Simulation summary

| Formula | System | Functional | Remark | Harmonic wavenumber [cm^-1] |
|---|---|---|---|---|
| hydroxylated α-Al2O3(0001) (15.3 bridging OH/nm²) | band of the symmetric Si-C stretch of CH3 bonded to Si (one mode per cell) at the reacting site before the step O-H* + O-SiMe2(NMe2)* → (O)2SiMe2* + HNMe2 (earlier: SiMe2(NMe2)2 binds at O-H and loses NMe2 as HNMe2), lateral cell size 1.4 nm² | GGA-PBEsol | such values missed their lab check in r2SCAN+rVV10 | 666 |